First-principles data

A nanosheet of CuI (copper(I) iodide) in P3m1 (3 layers) was studied in PBE+D3(BJ), where its cleavage energy E_cl equals 0.34 J m-2.
Within PBE+D3(BJ), a nanosheet of HgPbTe₂ in R3m (2 layers) is found to have a cleavage energy E_cl of 0.37 J m-2.
A nanosheet of tetradymite-type Bi₂SeTe₂ in R-3m (3 layers) was studied in PBE+D3(BJ), where its cleavage energy E_cl equals 0.44 J m-2.
Within PET-OMat-S+D3(BJ) (machine-learned potential), a sheet of CaCdCl4 in C2/m (1 layer) is found to have a cleavage energy E_cl of 0.19 J m-2.